Calculated properties

rhombohedral bismuth(III) selenide, interstitial carbon by r²SCAN+rVV10 → C–Se nearest-neighbour bond length for charge +4 1.85 Å, C–Se nearest-neighbour bond length for charge +3 1.87 Å, C–Se nearest-neighbour bond length for charge +2 1.74 Å, C–Se nearest-neighbour bond length for charge +1 1.78 Å, C–Se nearest-neighbour bond length for charge 0 1.83 Å, C–Se nearest-neighbour bond length for charge -2 1.91 Å